At the PBEsol ΔSCF on r2SCAN+rVV10 geometries level, a surface Si atom (bonded to 3 C, and to F of the adsorbate; 0.1 Å below the adsorbate-free surface's top heavy atom) beside reacted XeF2 (split into Xe (with no bond to the surface), HF (with H from the slab, with no bond to the surface) and F (on Si)) on Si-face 4H-SiC(0001) with 1 ML of H in on-top sites (adsorbed at a surface density of 1.02 × 10¹⁴ per cm²) (remark: its lab check passed, but had no case like this; other products may be lower) shows a BE(Si 2p3/2) relative to E$_{vac}$ of the surface prior to adsorption (single-line experimental calibration) of 106.32 eV and a ΔE$_{B}$(Si 2p3/2) relative to the substrate line of 0.74 eV.

According to scalar-relativistic ωB97M-V, the Be + Fe system (two neutral atoms in free space) (lowest unrestricted SCF solution located) (remark: unlike r2SCAN's) has a N↑ − N↓ at 1.6 Å separation of 4.